{"formula": "diamond cubic Si", "case": "boron on a lattice site next to nitrogen on a lattice site, charge 0, C3v symmetry, local vibrational mode: the highest of 2, 2-fold degenerate", "xc": "r²SCAN", "share of the mode's kinetic energy (on the defect's B)": 0.78, "share of the mode's kinetic energy (on a Si 2.03 Å from the defect's B, the highest in share of 3 such)": 0.07, "share of the mode's kinetic energy (on a Si 2.03 Å from the defect's B, the 2nd highest in share of 3 such)": 0.07, "share of the mode's kinetic energy (on a Si 2.03 Å from the defect's B, the 3rd highest in share of 3 such)": 0.07}
{"formula": "alpha-Al2O3", "sg": "R-3c", "case": "C on Al's site, charge +3, C1 but nearly C3 symmetry, local vibrational mode: the highest of 3", "xc": "r²SCAN", "share of the mode's kinetic energy (on the defect's C)": 0.75, "share of the mode's kinetic energy (on an O 1.30 Å from the defect's C, the higher in share of 2 such)": 0.12, "share of the mode's kinetic energy (on an O 1.30 Å from the defect's C, the lower in share of 2 such)": 0.10, "angle of the motion from the c axis (for the defect's C) [degrees]": 90}
{"formula": "quartz (SiO2)", "sg": "P3_221, No. 154", "case": "zirconium at the silicon position next to hydrogen in an interstitial position, charge -1, C1 symmetry, local vibrational mode: the 4th highest of 4, mostly of atoms other than the defect's H, in a phonon gap", "xc": "r²SCAN", "remark": "may lie within the host's longitudinal optical band", "share of the mode's kinetic energy (on a nearby O)": 0.43, "share of the mode's kinetic energy (on a Si 1.75 Å from the defect's H)": 0.41}
{"formula": "wurtzite GaN", "sg": "P6_3mc, No. 186", "case": "hydrogen in an interstitial position next to hydrogen in an interstitial position, charge 0, C3v symmetry, local vibrational mode: the 3rd highest of 3, mainly a rattling of the whole H2 molecule", "xc": "r²SCAN", "share of the mode's kinetic energy (on one of the defect's two H)": 0.42, "share of the mode's kinetic energy (on the other of the defect's two H)": 0.40, "angle of the motion from the c axis (for one of the defect's two H) [degrees]": 0}
{"formula": "4H-SiC", "case": "carbon-on-silicon antisite next to titanium at the silicon position, 4H polytype, charge 0, C1 symmetry, local vibrational mode: the 3rd highest of 5 found about its light atoms, in a phonon gap", "xc": "r²SCAN", "remark": "the defect has a further local mode, which wasn't calculated", "share of the mode's kinetic energy (on a C 1.69 Å from the defect's C)": 0.32, "share of the mode's kinetic energy (on the defect's C)": 0.14, "share of the mode's kinetic energy (on a C 1.63 Å from the defect's C)": 0.10, "share of the mode's kinetic energy (on a C 1.70 Å from the defect's C)": 0.09, "share of the mode's kinetic energy (on a nearby C)": 0.06, "share of the mode's kinetic energy (on a C 1.66 Å from the defect's C)": 0.03}
{"formula": "bixbyite In2O3", "sg": "Ia-3, No. 206", "case": "fluorine in an interstitial position next to hydrogen in an interstitial position, charge 0, C1 symmetry, local vibrational mode: the 4th highest of 6, mostly of atoms other than the defect's H and F", "xc": "r²SCAN", "share of the mode's kinetic energy (on an O 2.44 Å from the defect's F)": 0.70, "share of the mode's kinetic energy (on a nearby O)": 0.09, "share of the mode's kinetic energy (on the defect's F)": 0.07}
{"formula": "HfO2", "sg": "Pca2_1, No. 29", "case": "silicon at the hafnium position next to hydrogen in an interstitial position, charge +1, C1 symmetry, local vibrational mode: the highest of 2, mainly a stretch of O-H", "xc": "r²SCAN", "share of the mode's kinetic energy (on the defect's H)": 0.94, "share of the mode's kinetic energy (on an O 0.98 Å from the defect's H)": 0.06}